We ran ωB97M-V//ωB97X-D3(BJ) on the reaction Ru(PF3)3(g) + e⁻ → Ru(PF3)2⁺(g) + PF3(g) + 2e⁻ (remark: not checked against measurements; a ground state's spin is unsure) and found that its thermochemical threshold E_th(0 K) is 8.67 eV. We ran r2SCAN-D4//ωB97X-D3(BJ) on the reaction ScCl2(SH)(g) + e⁻ → ScCl2(g) + SH⁻(g) (remark: not checked against measurements) and found that its thermochemical threshold E_th(0 K) is 1.82 eV. We ran r2SCAN-D4//ωB97X-D3(BJ) on the gas-phase electron-impact dissociative ionization e + HCOOH → HOCH⁺ + O + 2e (parent molecule: formic acid) and found that its thermochemical threshold E_th(0 K) is 16.34 eV. When the gas-phase dissociative electron attachment e⁻ + Ru(dmae) → Ru⁻ + dmae (dmae: 2-dimethylaminoethoxo) is calculated with B2GP-PLYP-D3(BJ)//ωB97X-D3(BJ) (remark: not checked against measurements; a ground state's spin is unsure; spin-contaminated; an atom's spin-orbit lowering may be too small), the thermochemical threshold E_th(0 K) is 2.49 eV. We ran r2SCAN-D4//ωB97X-D3(BJ) on the gas-phase dissociative electron attachment e⁻ + RuOCl → RuO + Cl⁻ (remark: not checked against measurements; a ground state's spin is unsure) and found that its thermochemical threshold E_th(0 K) is 0.15 eV. We ran PBE0-D3(BJ)//ωB97X-D3(BJ) on the gas-phase dissociative ionization e⁻ + GeMeCl2 → GeMeCl⁺ + Cl + 2 e⁻ (remark: not checked against measurements) and found that its thermochemical threshold E_th(0 K) is 11.40 eV. When the gas-phase dissociative electron attachment e⁻ + SiHMeCl2 → SiHCl2⁻ + CH3 is calculated with r2SCAN-D4//ωB97X-D3(BJ) (remark: not checked against measurements), the thermochemical threshold E_th(0 K) is 1.50 eV. When the gas-phase ion-pair formation e⁻ + NEtMe2 → (CH3)2NCHCH3⁺ + H⁻ + e⁻ (parent molecule: ethyldimethylamine) is calculated with PBE0-D3(BJ)//ωB97X-D3(BJ) (remark: not checked against measurements), the thermochemical threshold E_th(0 K) is 8.27 eV. We ran r2SCAN-D4//ωB97X-D3(BJ) on the gas-phase dissociative electron attachment e⁻ + AlH2(iPr) → AlH(iPr) + H⁻ (remark: not checked against measurements) and found that its thermochemical threshold E_th(0 K) is 2.71 eV. We ran CCSD(T)//ωB97X-D3(BJ) on the reaction WBr(g) + e⁻ → W⁺(g) + Br⁻(g) + e⁻ (remark: not checked against measurements; includes a large, rough spin-orbit shift) and found that its thermochemical threshold E_th(0 K) is 7.91 eV. When the gas-phase dissociative electron attachment e⁻ + C2F5Cl → CF3CFCl + F⁻ (parent molecule: chloropentafluoroethane) is calculated with PBE0-D3(BJ)//ωB97X-D3(BJ) (remark: not checked against measurements), the thermochemical threshold E_th(0 K) is 1.56 eV. When the capture of a free electron by vapor-phase FeCl(CO)4 with dissociation to FeCl(CO)3⁻ + CO is calculated with r2SCAN-D4//ωB97X-D3(BJ) (remark: not checked against measurements; the double hybrid and the other functionals disagree), the thermochemical threshold E_th(0 K) is -1.72 eV. When the gas-phase ion-pair formation e⁻ + GaMe(NMe2)2 → Ga(NMe2)2⁺ + CH3⁻ + e⁻ is calculated with r2SCAN-D4//ωB97X-D3(BJ) (remark: not checked against measurements), the thermochemical threshold E_th(0 K) is 9.44 eV. We ran r2SCAN-D4//ωB97X-D3(BJ) on the gas-phase dissociative ionization e⁻ + Ag(CO) → Ag⁺ + CO + 2 e⁻ (remark: not checked against measurements) and found that its thermochemical threshold E_th(0 K) is 7.98 eV. We ran r2SCAN-D4//ωB97X-D3(BJ) on the dissociation of an isolated SiH2F molecule into SiHF and H⁻ upon capture of a free electron (remark: not checked against measurements) and found that its thermochemical threshold E_th(0 K) is 2.05 eV. We ran ωB97M-V//ωB97X-D3(BJ) on the gas-phase ion-pair formation e⁻ + AuCl(CNMe) → Au(CNMe)⁺ + Cl⁻ + e⁻ (CNMe: methyl isocyanide) (remark: not checked against measurements) and found that its thermochemical threshold E_th(0 K) is 7.39 eV. When the OAc⁺ (rearranged) + H + 2e⁻ channel in the electron ionization of gas-phase AcOH (parent molecule: acetic acid) is calculated with ωB97M-V//ωB97X-D3(BJ), the thermochemical threshold E_th(0 K) is 12.28 eV. When the gas-phase dissociative electron attachment e⁻ + SiCl2(SMe2) → SiCl2⁻ + Me2S is calculated with CCSD(T)//ωB97X-D3(BJ) (remark: not checked against measurements), the thermochemical threshold E_th(0 K) is -0.46 eV. When the gas-phase dissociative electron attachment e⁻ + nPrSH → CH3CH2CHSH⁻ + H (parent molecule: 1-propanethiol) is calculated with ωB97M-V//ωB97X-D3(BJ) (remark: not checked against measurements), the thermochemical threshold E_th(0 K) is 3.38 eV. We ran CCSD(T)//ωB97X-D3(BJ) on dissociative electron ionisation of an isolated ZrF3(NH2) molecule giving neutral ZrF2(NH2), F⁺ and 2 outgoing electrons (remark: not checked against measurements) and found that its thermochemical threshold E_th(0 K) is 24.02 eV. We ran CCSD(T)//ωB97X-D3(BJ) on the capture of a free electron by vapor-phase CHF2OCH3 with dissociation to CHF2O⁻ + CH3 (parent molecule: difluoromethyl methyl ether) (remark: not checked against measurements) and found that its thermochemical threshold E_th(0 K) is 0.19 eV. We ran CCSD(T)//ωB97X-D3(BJ) on the gas-phase dissociative ionization e⁻ + SiF(NHMe) → Si(NHMe) + F⁺ + 2 e⁻ (remark: not checked against measurements) and found that its thermochemical threshold E_th(0 K) is 23.64 eV. When the gas-phase dissociative ionization e⁻ + InMe3(PH3) → InMe2(PH3) + CH3⁺ + 2 e⁻ is calculated with B2GP-PLYP-D3(BJ)//ωB97X-D3(BJ) (remark: not checked against measurements), the thermochemical threshold E_th(0 K) is 12.50 eV. When the gas-phase dissociative ionization e⁻ + BMe2(OH2) → BMe2 + H2O⁺ + 2 e⁻ is calculated with ωB97M-V//ωB97X-D3(BJ) (remark: not checked against measurements), the thermochemical threshold E_th(0 K) is 12.66 eV. When the gas-phase dissociative electron attachment e⁻ + AlMeBr → AlMe + Br⁻ is calculated with ωB97M-V//ωB97X-D3(BJ) (remark: not checked against measurements), the thermochemical threshold E_th(0 K) is -0.48 eV. We ran ωB97M-V//ωB97X-D3(BJ) on the reaction SnHBr3(g) + e⁻ → SnBr3⁺(g) + H⁻(g) + e⁻ (remark: not checked against measurements) and found that its thermochemical threshold E_th(0 K) is 10.32 eV. When the reaction TaCl2Br(g) + e⁻ → TaClBr⁺(g) + Cl⁻(g) + e⁻ is calculated with r2SCAN-D4//ωB97X-D3(BJ) (remark: not checked against measurements; a ground state's spin is unsure), the thermochemical threshold E_th(0 K) is 8.84 eV. When the reaction Ti(NH2)4(g) + e⁻ → Ti(NH2)3(g) + NH2⁺(g) + 2e⁻ is calculated with ωB97M-V//ωB97X-D3(BJ) (remark: not checked against measurements), the thermochemical threshold E_th(0 K) is 14.63 eV. We ran r2SCAN-D4//ωB97X-D3(BJ) on the gas-phase dissociative electron attachment e⁻ + VOCl2 → VOCl⁻ + Cl (remark: not checked against measurements) and found that its thermochemical threshold E_th(0 K) is 2.56 eV. When the gas-phase dissociative ionization e⁻ + Hf(NEtMe) → Hf⁺ + NEtMe + 2 e⁻ is calculated with PBE0-D3(BJ)//ωB97X-D3(BJ) (remark: not checked against measurements; an atom's spin-orbit lowering may be too small), the thermochemical threshold E_th(0 K) is 10.42 eV. We ran PBE0-D3(BJ)//ωB97X-D3(BJ) on e + Cu(CO) → CO+ + Cu- + e (ion-pair production, gas phase) (remark: not checked against measurements) and found that its thermochemical threshold E_th(0 K) is 13.43 eV. When the gas-phase ion-pair formation e⁻ + Sn(O)Me2 → Sn(O)Me⁺ (rearranged) + CH3⁻ + e⁻ is calculated with B2GP-PLYP-D3(BJ)//ωB97X-D3(BJ) (remark: not checked against measurements), the thermochemical threshold E_th(0 K) is 7.65 eV.